DFT results

formula & space group & functional & compression modulus [GPa] & observed \\
\hline
Ni$_{7}$Ga$_{8}$ & No. 221 & r²SCAN & 163 & - \\
cubic ZrO$_{2}$ & - & r²SCAN+rVV10 & 262 & ZrO2 (cubic, Fm-3m): bulk modulus = 239 GPa (film, nanostructure, nanocrystalline, 5-10 nm grains, stabilizer-free, derived from indentation, nanoindentation) \\
Li4O(O2) & C2/m & r²SCAN & 78 & - \\
NbNiSi & No. 62 & r²SCAN & 222 & - \\
Er$_{3}$NiSi$_{3}$ & No. 12 & r²SCAN & 107 & - \\
RaSrMg$_{2}$S$_{4}$ & No. 8 & r²SCAN+rVV10 & 52 & - \\
Pt$_{2}$CuZn & No. 225 & PBEsol & 218 & - \\
rock salt KCl & - & r²SCAN+rVV10 & 21 & bulk modulus = 17.35 GPa (295 K) \\
Tl$_{2}$GeI$_{4}$ & No. 55 & r²SCAN+rVV10 & 19 & - \\
MgMnHf$_{2}$N$_{4}$ & No. 119 & r²SCAN & 194 & - \\
Ca$_{2}$AcHF$_{6}$ & No. 44 & r²SCAN & 94 & - \\
Cr$_{8}$Al$_{3}$B$_{6}$ & No. 65 & r²SCAN & 180 & - \\